First-principles data

When AlFeBi2O6 (space group R3) is calculated with SevenNet-0 (machine-learned potential) (remark: not the ground state), the second-order elastic constant C44 is 47.37 GPa, the Poisson's ratio ν_H in the Hill approximation is 0.200, the v_L (polycrystal) is 4.107 km/s, the speed of sound (shear waves, polycrystal) is 2.515 km/s and the Debye characteristic temperature from elastic data is 361.4 K. When Zn3MnK4F12 (space group R-3m) is calculated with PBE+U, the cell volume per atom is 15.4 Å³ per atom.